First-principles data

Crystal  Method  Remark  Bond dissociation energy D_0 [eV]
removal of one chlorine atom from an isolated InClI molecule to leave InI  ωB97M-V//ωB97X-D3(BJ)  not checked against measurements  2.05
gas-phase dissociation ZrCl4(PMe3) → ZrCl3(PMe3) + Cl  ωB97M-V//ωB97X-D3(BJ)  not checked against measurements  4.64
removal of one fluorine atom from an isolated PbF2 molecule to leave PbF  B2GP-PLYP-D3(BJ)//ωB97X-D3(BJ)  not checked against measurements  4.42
removal of one chlorine atom from an isolated Nb(SiH3)Cl4 molecule to leave Nb(SiH3)Cl3  ωB97M-V//ωB97X-D3(BJ)  not checked against measurements  3.25